m-hafnia, complex formed by an interstitial Cu atom and a Lu dopant on a Hf site, charge 0, atom: Lu with 7 O at 2.20 to 2.30 Å and 1 Cu at 2.70 Å, part of the defect by PBEsol ΔSCF on r2SCAN geometries (remark: such values missed their lab check, which had only other elements) => Lu 4d XPS chemical shift vs. Lu on the Hf site (q = -1) 0.27 eV